elpasolite K2LiAlF6 by the Bethe-Salpeter equation for an X-ray absorption spectrum (on r2SCAN's bands) → cross-section at the first peak of the Li K edge by the Bethe-Salpeter equation 21.4 Mb
lithium hydride (LiH) (space group Fm-3m) by the Bethe-Salpeter equation for an X-ray absorption spectrum (on r2SCAN's bands) → cross-section at the first peak of the Li K edge by the Bethe-Salpeter equation 8.030 Mb
high-pressure Ama2 lithium borohydride, element: Li by the Bethe-Salpeter equation for an X-ray absorption spectrum (on r2SCAN's bands) → cross-section at the first peak of the Li K edge by the Bethe-Salpeter equation 10.22 Mb
Cs2LiAlF6 (space group R-3m) by the Bethe-Salpeter equation for an X-ray absorption spectrum (on r2SCAN's bands) → cross-section at the first peak of the Li K edge by the Bethe-Salpeter equation 3.000 Mb